First-principles data

half-Heusler LiZnP, point defect P_Zn^×, supercell of 24 atoms
functional: r2SCAN
mean radial shift ⟨Δr⟩ of the defect's first neighbours (negative if inward): 0.057 Å
largest displacement of a host atom: 0.057 Å

Sn2PbGeSe4, 2D sheet
functional: LDA
remark: doubtful
IP: 4.26 eV

KCu3S2 (space group C2/m, #12), (100) surface, 13.2 Å thick
functional: PBE+D3
remark: doubtful: it includes the strain energy of another functional's geometry
surface energy: 0.78 J/m^2

MnP-type MoAs
functional: PBE
average DOS within approximately ±0.2 eV of the Fermi level: 0.616 states/eV per atom

Ti4Cu2O (space group F-43m), Zn substituting for Cu (6-fold site), 1 in 8
functional: LDA
remark: doubtful: it includes the strain energy of another functional's geometry
substitutional energy: -0.35 eV

ordered Ga0.5Al0.5Sb (space group P3m1, #156), (11-20) surface, 4.4 Å thick
functional: PBEsol
remark: doubtful: it includes the strain energy of another functional's geometry
surface energy: 0.48 J/m^2

Cs2PtC2 (space group P-3m1), (11-20) surface, 11.2 Å film
functional: HSE06@PBE
IP: 2.66 eV

Al3PSb2 (space group Imm2), (100) surface, 10.5 Å film
functional: PBEsol
IP: 5.13 eV